r2SCAN gives the (100) facet of CdBaPF in P4/nmm, no. 129 (13.1 Å slab) a surface energy of 0.73 J/m².
revPBE gives the (11-20) facet of ordered CdSe0.5Te0.5 in P3m1, no. 156 (9.1 Å slab) (remark: doubtful: it includes the strain energy of another functional's geometry) a surface energy of 0.10 J/m².